Simulation summary

O-deficient site (V_O) with added S close to the a-HfO2/a-In3GaZn2O8 interface (a-HfO2 side of interface 1, d = 0.1 Å) was studied in DFT (r2SCAN) (remark: one site in one model; the glass itself may hold the carrier; the defect moves or rebonds away from this site; includes a wider rearrangement of the stack; its depth differs with its charge; the same calculation in HSE06 missed its lab check), where its Fermi level above the amorphous In3GaZn2O8 VBM at which charge states +6 and +4 have equal formation energy equals 0.43 eV and its Fermi level above the amorphous In3GaZn2O8 VBM at which charge states +4 and 0 have equal formation energy equals 0.73 eV.